DFT results

1. SnSr4O5 [P21, no. 4]: r²SCAN E_form -2.66 eV atom⁻¹
2. WZr2N4 [P63/m, no. 176]: HSE E_form -1.20 eV atom⁻¹
3. La3RhS6 [Pnnm], no spin: r²SCAN+rVV10 E_form -2.03 eV atom⁻¹
4. YCF7 [P-3, no. 147]: r²SCAN+rVV10 E_form -3.05 eV atom⁻¹
5. TiGaScO5 [P21/c, no. 14]: r²SCAN+U E_form -3.11 eV atom⁻¹
6. rhombohedral FeCuO2: r²SCAN+U+rVV10 E_form -1.26 eV atom⁻¹ [experimental value: formation enthalpy = -122.5 kcal/mol (298 K)]
7. Mn6Ti3Sc3Ge4Si2 [P-62m, no. 189]: r²SCAN E_form -0.64 eV atom⁻¹
8. SnCaSb2S6 [C2/c, no. 15]: r²SCAN E_form -0.69 eV atom⁻¹